{"formula": "bare TiN(100)", "case": "surface Ti atom (bonded to 5 N, and to N of the adsorbate; level with the adsorbate-free surface's top heavy atom; one of 2 alike) beside the adsorbed product of the step N2H4 → NHNH2* + H* (N2H4 dissociates at a bond to H), coverage 0.86 per nm²", "xc": "r²SCAN+rVV10", "remark": "the program warned about the relaxation's electronic state; the product may have lower forms", "distance from Ti to its nearest bonded N neighbour [Å]": 2.09, "maximum Ti–N bond length [Å]": 2.14, "Ti–N(ads) bond length [Å]": 2.32}